DFT results

formula; symmetry; case; method; computed energy gap between occupied and unoccupied states [eV]; net spin magnetic moment per cell [μB]; largest local magnetic moment (spin contribution) [μB]
SiO2; C2; vanadium on the Si site (site 4 of 4), 5% V; DSH; 8.570; 1; 0.826